a free-standing (110) film of 3 cation layers cut from zinc blende (F-43m) GaN (indexed on a 4.5 × 4.5 × 4.5 Å cell, bare) was studied in r2SCAN+rVV10 (remark: not checked against measurements), where its spacing between cation layers 1 and 2 (counted from the surface, mean of both faces) equals 1.433 Å.
a single Mo adatom on the Cu(111) surface alloy with 25 at.% Ta in the outermost layer was studied in r2SCAN+rVV10 (remark: this method missed its lab check on metal adatoms; functionals disagree on its spin; the added element's arrangement is assumed; one such structure, met by chance), where its adsorption energy from the free atom, once it has entered or rearranged the surface equals -4.359 eV.
The reaction O-H* + O-HfBr3* → (O)2HfBr2* + HBr (later ligand exchange; following O-H* + HfBr4 → O-HfBr3* + HBr; the grafted Hf is bonded to one O and one OH of the surface) on OH-terminated amorphous SiO2 (4.1 OH/nm²) (1.45 nm² cell) was studied in transition-state theory on ωB97M-V//r2SCAN+rVV10 (remark: r2SCAN+rVV10 missed its lab check on barriers; one patch of a glass that a learned potential made; the products lie above the transition state), where its log10 of the rate constant of crossing the barrier in s⁻¹ (100 °C) equals 5.1, its log10 of the rate constant of crossing the barrier in s⁻¹ (200 °C) equals 6.8, its log10 of the rate constant of crossing the barrier in s⁻¹ (300 °C) equals 7.9 and its log10 of the rate constant of crossing the barrier in s⁻¹ (400 °C) equals 8.7.
NH2⁻ formation from BCl2(NH2) by gas-phase DEA with loss of neutral BCl2 was studied in ωB97M-V//ωB97X-D3(BJ) (remark: not checked against measurements), where its thermochemical threshold energy at 0 K equals 5.20 eV.